At the MACE-MPA-0 (machine-learned potential) level, CaRuCoAs2 in I-4m2, no. 119 (remark: doubtful: it relaxed to a cell whose proportions differ from the given one's by over 8%) shows an isotropic shear modulus μ (Hill approximation) of 29.04 GPa, an aggregate Young's modulus Y (VRH) of 75.93 GPa, a single-crystal elastic constant C11 of 160.8 GPa, a single-crystal elastic constant C12 of 57.42 GPa, a single-crystal elastic constant C13 of 46.51 GPa and a single-crystal elastic constant C33 of 57.58 GPa.